a-SiO$_{2}$ (4.1 OH/nm²), reaction [C5H7O2]* + MoO2Cl2 → Cl* + [C5H7O2]MoO2Cl* at a full inhibitor layer of acetylacetone (enol) (bound by Hacac → C5H7O2* + H*; 0.7 per nm²), 1.45 nm² supercell, gas pressure 10 Pa by transition-state theory on HSE06-D3(BJ)//r²SCAN+rVV10 (remark: not checked against measurements; one patch of a glass that a learned potential made; the product can fall back, so it assumes a further step that takes 1 s; the slab has a lower form; with estimated vibrations) => log10 of the site-normalized net reaction rate in s⁻¹ at 250 °C, with competing channels neglected -18.3, log10 of the site-normalized net reaction rate in s⁻¹ at 400 °C, with competing channels neglected -17.3, log10 of the site-normalized net reaction rate in s⁻¹ at 550 °C, with competing channels neglected -16.5